{"formula": "GeSiN2O", "sg": "Cm", "xc": "DFT (PBEsol)", "min. Si–1NN distance [Å]": 1.638, "maximum distance from Si to its first-shell neighbors [Å]": 1.743}
{"formula": "Si5C3", "sg": "Cm", "xc": "r2SCAN meta-GGA", "min. Si–1NN distance [Å]": 1.870, "maximum distance from Si to its first-shell neighbors [Å]": 2.251}
{"formula": "IrCoNi2Si4", "sg": "Pm", "xc": "DFT (PBEsol)", "min. Si–1NN distance [Å]": 2.258, "maximum distance from Si to its first-shell neighbors [Å]": 2.681}
{"formula": "SnSi3O8", "sg": "C2", "xc": "DFT (PBE)", "min. Si–1NN distance [Å]": 1.623, "maximum distance from Si to its first-shell neighbors [Å]": 1.641}
{"formula": "Pd3PtSi4", "sg": "Pm", "xc": "r2SCAN meta-GGA", "min. Si–1NN distance [Å]": 2.415, "maximum distance from Si to its first-shell neighbors [Å]": 2.805}
{"formula": "VTaTiSi6", "sg": "P2", "xc": "r2SCAN meta-GGA", "min. Si–1NN distance [Å]": 2.483, "maximum distance from Si to its first-shell neighbors [Å]": 3.237}
{"formula": "PtNi3Si4", "sg": "P21", "xc": "DFT (PBE)", "min. Si–1NN distance [Å]": 2.272, "maximum distance from Si to its first-shell neighbors [Å]": 2.826}
{"formula": "Ni2Zr2Ge3Si", "sg": "Pm", "xc": "DFT-LDA", "min. Si–1NN distance [Å]": 2.326, "maximum distance from Si to its first-shell neighbors [Å]": 2.797}
{"formula": "Pt2Ni2SiGe3", "sg": "Pm", "xc": "r2SCAN meta-GGA", "min. Si–1NN distance [Å]": 2.321, "maximum distance from Si to its first-shell neighbors [Å]": 2.883}
{"formula": "CrMoSi2", "sg": "P2_1", "xc": "DFT (PBEsol)", "min. Si–1NN distance [Å]": 2.318, "maximum distance from Si to its first-shell neighbors [Å]": 3.027}
{"formula": "ZrHf2GeSi2N8", "sg": "C2", "xc": "DFT (PBEsol)", "min. Si–1NN distance [Å]": 1.709, "maximum distance from Si to its first-shell neighbors [Å]": 1.773}
{"formula": "NbTiGeSi3", "sg": "C2", "xc": "DFT (PBEsol)", "min. Si–1NN distance [Å]": 2.539, "maximum distance from Si to its first-shell neighbors [Å]": 3.278}
{"formula": "PdNi7Ge4Si4", "sg": "Pm", "xc": "r2SCAN meta-GGA", "min. Si–1NN distance [Å]": 2.245, "maximum distance from Si to its first-shell neighbors [Å]": 2.834}
{"formula": "SnSiO4", "sg": "P2", "xc": "DFT (PBEsol)", "min. Si–1NN distance [Å]": 1.636, "maximum distance from Si to its first-shell neighbors [Å]": 1.661}
{"formula": "Ta3Si3C5", "sg": "Cm", "xc": "DFT (PBEsol)", "min. Si–1NN distance [Å]": 1.807, "maximum distance from Si to its first-shell neighbors [Å]": 2.117}
{"formula": "Ti2WHfSi4", "sg": "Pm", "xc": "DFT (PBEsol)", "min. Si–1NN distance [Å]": 2.399, "maximum distance from Si to its first-shell neighbors [Å]": 2.816}
{"formula": "MoTiZr2Si8", "sg": "P2", "xc": "DFT (PBE)", "min. Si–1NN distance [Å]": 2.521, "maximum distance from Si to its first-shell neighbors [Å]": 2.956}
{"formula": "Ti3HfSi3Ge", "sg": "Pm", "xc": "DFT (PBE)", "min. Si–1NN distance [Å]": 2.419, "maximum distance from Si to its first-shell neighbors [Å]": 2.867}
{"formula": "GeSi2N4", "sg": "P2_1/m", "xc": "DFT (PBEsol)", "min. Si–1NN distance [Å]": 1.736, "maximum distance from Si to its first-shell neighbors [Å]": 1.758}
{"formula": "Ge2SiN4", "sg": "Cc", "xc": "DFT (PBEsol)", "min. Si–1NN distance [Å]": 1.750, "maximum distance from Si to its first-shell neighbors [Å]": 1.779}
{"formula": "RuCoNi2Si8", "sg": "Cm", "xc": "DFT (PBE)", "min. Si–1NN distance [Å]": 2.313, "maximum distance from Si to its first-shell neighbors [Å]": 2.970}
{"formula": "GeSi5", "sg": "C2/m", "xc": "DFT (PBEsol)", "min. Si–1NN distance [Å]": 2.346, "maximum distance from Si to its first-shell neighbors [Å]": 2.408}
{"formula": "CoPtGeSi", "sg": "Pm", "xc": "DFT (PBEsol)", "min. Si–1NN distance [Å]": 2.274, "maximum distance from Si to its first-shell neighbors [Å]": 2.765}
{"formula": "Pd5Pt3Si8", "sg": "Pm", "xc": "r2SCAN meta-GGA", "min. Si–1NN distance [Å]": 2.415, "maximum distance from Si to its first-shell neighbors [Å]": 2.823}